First-principles data

Crystal	Space group	Case	Functional	Remark	VBM depth below vacuum [eV]
Bi5SbSe3Te6	-	two-dimensional crystal	mTASK	doubtful	5.57
TiS3	-	neutral titanium-on-sulfur antisite defect (TiS) (4-fold site) in a sheet, 32-atom supercell	r2SCAN	doubtful	6.11
ZnWO4	P21/c	(001) surface, 10.3 Å film	HSE06	-	8.33
(010)-oriented Zn2CdS3 surface	Cc	thickness t = 11.7 Å	PBEsol+D3(BJ)	-	6.00
(001)-oriented MgCaS2 surface	Cmcm	thickness t = 8.2 Å	PBEsol	-	5.15
RbClF	I4/mmm	(110) surface, 8.4 Å film	rSCAN	-	6.51
(010)-oriented ScYTe3 surface	P2_1/m	thickness t = 4.2 Å	PBEsol	-	5.50
(11-20)-oriented ordered Mg0.2Cd0.8Se0.4Te0.6 surface	R3m	thickness t = 6.7 Å	HSE03	-	5.88